With HSE06, we obtain for Cl on O's site next to Ta on Zr's site in monoclinic ZrO2 (space group P21/c) (charge +1, spin 1/2, on the O site with 3 Zr at a mean 2.09 Å, about C1 symmetry, nucleus: O with 1 Ta at 2.03 Å and 3 Zr at 2.17 to 2.30 Å, 2.03 Å from the atom with the most spin) a principal ¹⁷O hyperfine value (smallest in size) of 6.62 MHz, a principal ¹⁷O hyperfine value (middle in size) of 8.60 MHz, a principal ¹⁷O hyperfine value (largest in size) of -18.2 MHz and a core-polarization part of the isotropic ¹⁷O hyperfine coupling of 4.84 MHz.

Calculations on HCOOH* dissociation to CHOH* + O* on I/Mo(110) with 5.3 I atoms/nm² (A = 1.12 nm²) with rev-vdW-DF2 (remark: this method missed its lab check on clean surfaces' barriers; any barrier to entering the layer is left out) yield an energy of the transition state relative to the gas-phase reactant of -0.68 eV.

With transition-state theory on RPBE//r²SCAN+rVV10, we obtain for the etch step (*Si)2(*SiI)SiI → the surface without it + SiI2(g) (SiI2 leaving, with its neighbour's I) on Si(100)-(2×1) slab fully I-capped at the dimers, one I per dimer atom (cell area 1.18 nm²) (remark: r2SCAN+rVV10 missed its lab check on barriers; for the first to leave a perfect terrace; includes the strain of a crowded layer; the saddle may be that of another motion) a log10 of the rate constant of crossing the barrier in s⁻¹ (25 °C) of -36.6, a log10 of the rate constant of crossing the barrier in s⁻¹ (250 °C) of -14.6 and a log10 of the rate constant of crossing the barrier in s⁻¹ (600 °C) of -2.8.

With r²SCAN+rVV10, we obtain for the reaction Si-O + H2 → Si-H + H-O of one molecule with one Si-O bond in glassy SiO_x at x = 1.75 (Si40O70 structural model) (a 1.63 Å bond chosen as representative, in a 144° Si–O–Si bridge, with 3 O and 1 Si on the attacked Si and 2 Si on the leaving O) (remark: not checked against measurements; the glass is a bond-switching model) an energy of the molecule beside the bond before it reacts (relative to the free gas and the empty glass) of -0.14 eV.

With spin-polarized r²SCAN+rVV10 on geometries relaxed without spin, we obtain for a short-circuited WN(0001)/ZrO2(001)/WN(0001) capacitor with a polar Pca2_1 film and W-terminated electrodes (sharp-interface monodomain model, 8 cation planes, WN (NiAs prototype) strained to the film's in-plane cell, cubic fluorite reference for P) (remark: the same calculation in r2SCAN+rVV10 missed its lab check; the electrode is strained by up to 6.8%; includes any change in the interface's bonding) a change in the electron barrier on polarization switching (pointing away from the electrode minus toward it) of -0.17 eV.

With HSE06 ΔSCF on r²SCAN+rVV10 geometries, we obtain for an N atom (in a molecule with no bond to the surface; bonded to 2 C and Hf; accepting an H bond from O; one of 4 alike) of intact adsorbed Hf(NEt2)4 on (101)-oriented α-cristobalite SiO2 with a single-silanol surface concentration of 4.9 × 10¹⁴ cm⁻² (surface concentration Γ = 0.61 nm⁻²) (remark: not checked against measurements; at best metastable, as a reacted form is lower) a core-level N 1s binding-energy shift (relative to N bonded to 2 C and Hf in gaseous Hf(NEt2)4) of 0.26 eV.

Calculations on Ge(100)-(2×1), with one H on each dimer atom, after replacing 3.1 H per nm² by Br (1.28 nm² cell) with r²SCAN+rVV10 (remark: this method missed its lab check on level shifts) yield a highest occupied level of the slab's upper half (relative to vacuum) of -5.83 eV and a lowest unoccupied level of the slab's upper half (relative to vacuum) of -4.43 eV.

With ωB97M-V/SMD//B3LYP-D4, we obtain for Si–O bond cleavage in the low-k organosilicate cluster model Si(OSiH3)(CH3)2–OSiH3 by HF2⁻ with NH4⁺ in aqueous solution (extra explicit H2O: 3, etchant: 1 mol/L, preassociated, mechanism: associative) (remark: this method missed its lab check) a gas-phase electronic part of the Gibbs energy barrier at 25 °C of -10.5 kJ/mol, a continuum solvation part of the Gibbs energy barrier at 25 °C of 23.4 kJ/mol, a zero-point part of the Gibbs energy barrier at 25 °C of 8.7 kJ/mol, a thermal enthalpy part of the Gibbs energy barrier at 25 °C of -2.4 kJ/mol and an entropic (-TΔS) part of the Gibbs energy barrier at 25 °C of 58.5 kJ/mol.

With rev-vdW-DF2, we obtain for interstitial S in the Rh(110) subsurface (1.6 S atoms/nm², lowest-energy site 2.15–4.3 Å below the surface) (remark: metastable, as a structure with a displaced host atom lies lower) a largest displacement of a host atom of 0.37 Å and a strain energy of the host lattice of 2.58 eV.

Calculations on the reaction Al(CH3)3(g) + H* → Al(CH3)2* + CH4(g) (exchange with a surface group; the molecule's C atom bonds to the surface group's H atom, and the rest of the molecule stays on the surface) at a surface N adatom on H-passivated AlN(0001) (2×2) surface with N adatoms (surface supercell of 1.00 nm²) with rev-vdW-DF2//r²SCAN+rVV10 (remark: not checked against measurements) yield an activation barrier (largest rise from a minimum to a saddle) of 1.48 eV.

Calculations on the reaction HCHO* → HCO* + H* on Ru(0001) precovered with 5.9 Cl per nm² (1.02 nm² cell) with r²SCAN+rVV10//rev-vdW-DF2 (remark: not checked against measurements) yield a reaction energy (each species adsorbed separately) of -0.65 eV.

With LAK on r²SCAN geometries, we obtain for a Zn atom (bonded to 4 O at 1.91 to 2.04 Å) (the lower in coupling of 2 such) in amorphous In-Zn oxide (In:Zn = 1:5) (defect-free, quenched sample 4) (remark: such values missed their lab check; a learned potential made the glass) a quadrupole coupling C_Q of ⁶⁷Zn of 16.3 MHz.

Calculations on a nickel-on-yttrium substitution (Ni(Y)) in C-type Y2O3 (charge -2, spin 1/2, on the Y site with 6 O at a mean 2.28 Å, about C1 symmetry, nucleus: O with 4 Y at 2.25 to 2.31 Å, 3.64 Å from the atom with the most spin) with r²SCAN on HSE06 geometries yield a quadrupole coupling eQVzz/h of ¹⁷O of -0.82 MHz and a net spin on the atom (in its Voronoi cell) of -0.012 electrons.

Calculations on the band of the bend of OH bonded to Mo and Si (the higher in wavenumber of 2 such; one mode per cell) at the reacting site after the step O-H* + MoO2Cl2 → O-MoO2Cl* + HCl on 4H-SiC(0001) surface with each topmost Si atom terminated by one OH group (simulation cell of 1.0 nm²) with r²SCAN+rVV10 (remark: not checked against measurements; an idealized termination; the product may have lower forms) yield an infrared intensity (per cell, field normal to the surface) of 260 km/mol.

With r²SCAN, we obtain for an extra Mo atom in amorphous ZrSiO4 (charge +4, Fermi level at mid-gap, mean over cells' lowest sites) (remark: not checked against measurements; a learned potential made the glass) a solution energy (against bulk Mo) of 1.44 eV and a solution energy (against a free Mo atom) of -4.17 eV.

With r²SCAN, we obtain for an O atom (neighbours Ga at 1.85 Å (which has 4 O), In at 2.08 Å (5 O), In at 2.31 Å (5 O); 2.19 Å from the defect) at an O vacancy (charge +2; the missing O was bonded to 2 In and 2 Ga; nearest metals In at 2.1 Å, Ga at 2.2 Å, In at 2.2 Å, Ga at 2.5 Å and Ga at 3.7 Å) in amorphous indium gallium oxide with an atomic In:Ga ratio of 2:1 (remark: such values missed their lab check; a learned potential made the glass) a quadrupole coupling C_Q of ¹⁷O of 5.44 MHz and a field-gradient asymmetry η of 0.72.